First-principles data

RbCd2Cl5 (space group Cmcm) by r2SCAN+rVV10 → formation energy per atom -1.66 eV per atom
Ti6GaC (space group R-3), interstitial O by r²SCAN → binding energy of a single interstitial O atom 5.14 eV, relaxation volume of one O interstitial 4.9 Å³, change in total magnetic moment of the cell on adding one O atom -1 μB
Ge₂IrY(103) surface (space group #71) by RPBE → E_ad of O using RPBE -1.207 eV
Cs3AgTe2 (space group R-3c) by DD-r2SCANH with spin-orbit coupling → calculated energy gap 3.48 eV
AgN₂Ta (space group #122) by r2SCAN (on a learned potential's structures, which DFT didn't relax again where its forces were small, with any size correction from that potential's own relaxations) → interstitial Cu migration barrier along the lowest-energy path 0.921 eV
CaSe₄Tm₂(001) surface (space group #10) by r²SCAN → surface energy per unit area 0.54 J/m^2
N₄SiSnZn₂ (space group #31) by HSE → calculated energy gap 2.56 eV
clinopyroxene CaFeO₆Si₂ by r2SCAN+U → maximum local magnetic moment 3.48 μB, saturation magnetisation μ_0M_s 0.00 T, energetic preference for ferromagnetism over the lowest-lying alternative ordering -2 meV per magnetic atom
Bi₃S₆Y (space group #11) by r2SCAN+rVV10 → crystal density 6.02 g/cm3, decomposition energy (negative if stable) 19 meV per atom, E_coh 3.97 eV per atom
Mg₇Tm(010) surface (space group #63) by RPBE → E_ad of H using RPBE -0.08 eV
Te₄Ti₃ (space group #12) by r²SCAN → area-weighted mean surface energy from the Wulff construction 0.392 J/m^2, dominant facet family's share of the equilibrium crystal shape (ECS) area 50 %, equilibrium crystal shape (ECS) flatness 1.89, elongation of the equilibrium crystal habit 1.07, formation energy of a 5 nm nanoparticle -0.775 eV per atom
Se₃SrZr (space group #62) by HSE06 with spin-orbit coupling where it matters, at 300 K → density of states effective mass of holes calculated with the HSE06 hybrid functional 0.43 m0
HgPb3 (space group P4/mmm) by r2SCAN+rVV10 → atomic volume 28.6 Å³/atom
half-Heusler ScAuSn (space group F-43m) by r²SCAN → formation energy of the most stable exchange antisite pair 2.98 eV
YSc2Te (space group Cmcm) by r²SCAN → net magnetic moment μ 0.23 μ_B/atom
Al₄Co₅Mn(103) surface (space group #123) by r²SCAN → surface energy per unit area 2.50 J/m^2
Ca₃InO(100) surface (space group #221) by RPBE → E_ad of H using RPBE -0.61 eV
Ir₅Mn (space group #10) by r²SCAN → formation energy per atom -0.16 eV per atom
huntite-type Al₃B₄O₁₂Tb by r²SCAN → B_0 206 GPa
Ge₃LaNi₅ (space group #63), F interstitial defect (Fᵢ) by GGA-PBEsol → binding energy of a single interstitial F atom 2.04 eV, relaxation volume of one F interstitial 11.6 Å³, change in total magnetic moment of the cell on adding one F atom 0.00 μB
CdHgO₂ (space group #12) by DD-r2SCANH with spin-orbit coupling → calculated energy gap 2.53 eV
Gd7InMo12O48 (space group Cm) by r²SCAN → atomic volume 17.1 Å³/atom
AlO₄Ru (space group #14) by r²SCAN → net magnetic moment μ 0.00 μ_B/atom
Al5O3N3 (space group Pmm2) by r²SCAN → B_0 134 GPa
Be₃SiZr₂(102) surface (space group #69) by r²SCAN → work function Φ 4.25 eV
As₂Br₉Cs₃ (space group #164), neutral Br monovacancy (VBr), Br-rich by r2SCANh → defect formation energy 1.79 eV
Cu4SiP8 (space group I41/a) by derived from HSE06, and from the study of doping limits (r2SCAN, against HSE06's band edges) → doping-limit window width 1.28 eV
Ir₂O₇Sr₃ (space group #13) by r²SCAN → net magnetic moment μ 0.00 μ_B/atom
BiSc₄Te₃ (space group #194) by r²SCAN → area-weighted mean surface energy from the Wulff construction 0.69 J/m^2, dominant facet family's share of the equilibrium crystal shape (ECS) area 43 %, equilibrium crystal shape (ECS) flatness 1, elongation of the equilibrium crystal habit 1.25, Wulff shape sphericity Ψ 0.93, formation energy of a 5 nm nanoparticle -1.078 eV per atom
Ag₅F₈La (space group #119) by r²SCAN → net magnetic moment μ 0.00 μ_B/atom
LaMg₂Si₂ (space group #123) by r²SCAN → crystal density 3.73 g/cm3, decomposition energy (negative if stable) -26 meV per atom, E_coh 3.86 eV per atom, DOS at E_F 0.30 per eV per atom
LiLuS2 (space group R-3m) by r2SCAN+rVV10 → calculated energy gap 2.33 eV